Calculated properties

rev-vdW-DF2 predicts that Se2TaTe2W in P-6m2, No. 187 (uniaxial strain ∥ [1-100]: -3%) has an a of 3.415 angstrom, a lattice parameter c of 13.56 angstrom, a crystal density of 9.262 g/cm³, a nearest-neighbor distance averaged over all atoms of 2.652 angstrom, a smallest first-neighbour distance of selenium of 2.590 angstrom and a longest center-to-vertex distance in the Se coordination polyhedron of 2.615 angstrom.